DFT results

* Pd2CoCuIn8 in #139: HSE12s (remark: doubtful) energy of mixing from PdCoIn4 and PdCuIn4 in the P4/mmm structure -10.71 meV/atom